formula	case	theory	remark	result
V_N near the SiO2/GaN(1-100) interface	interface 1, 6.2 Å into GaN, 4×Ga coordination	TASK	one site in one model; a metastable level in HSE06; the same calculation in HSE06 missed its lab check	thermodynamic charge-state transition energy (+3/+2) from the valence band top of GaN 0.06 eV
interstitial O near the interface of Al2SiO5 on GaN(0001)	0.0 Å into the amorphous Al2SiO5 from interface 2, the N face, (000-1), of GaN against Al2SiO5, bonded to 1 Al + 3 Ga at charge +2, bonded to 1 Ga + 2 Si at charge -2	r²SCAN	one site in one model; one charge is only metastable; its depth differs with its charge; the same calculation in HSE06 missed its lab check	thermodynamic charge-state transition energy (+1/0) from the valence band top of GaN -0.30 eV
V_N near the Si3N4/GaN(1-100) interface	0.5 Å into GaN from interface 2, local environment 3 Ga + 1 Si	r²SCAN	one site in one model; includes a wider rearrangement of the stack; involves a charge at which the stack's own anions bond to each other; not converged with the cell's size; the same calculation in HSE06 missed its lab check	thermodynamic charge-state transition energy (+3/+1) from the valence band top of GaN 0.76 eV
F on N's site with added H near the interface of Al2O3 on GaN(0001)	d = 4.7 Å into GaN, interface 1: Ga-polar GaN(0001)/Al2O3	HSE06	one site in one model; its depth differs with its charge; this method missed its lab check	thermodynamic charge-state transition energy (+3/+1) from the valence band top of GaN 1.38 eV